DFT results

Calculations on NaMnPO5 (P-1) (under +3% shear between [001] and [010]) with DFT (PBEsol) (remark: doubtful) yield an electron effective mass of 1.64 m_e.
With DFT-LDA, we obtain for BaCrO4 (I41/a) (remark: doubtful: the result may have an error that comes from the set-up or the analysis) an electron effective mass of 2.35 m_e.
With PBEsol+D3(BJ), we obtain for SbGaS2Se (Cmc21) an electron effective mass of 0.48 m_e.
With DFT (PBEsol), we obtain for Sc3GaAl2N6 (Cm) (-0.8% uniaxial strain along [001]) an electron effective mass of 0.72 m_e.
With HSE06 hybrid DFT, we obtain for Sr2Ca2Sb2S (I4/mmm) (under +6.75% shear between [001] and [110]) an electron effective mass of 0.28 m_e.
With DFT (PBEsol), we obtain for Al7NP6 (R3m) (lattice fixed to that of Ga7NP6) an electron effective mass of 0.29 m_e.
With r2SCAN meta-GGA, we obtain for C3H5NS2 (P-1) (pressure: 6 GPa) an electron effective mass of 1.81 m_e.
With DFT (PBEsol), we obtain for PbHfN2 (P4/nmm) (on the lattice of BaHfN2) an electron effective mass of 0.27 m_e.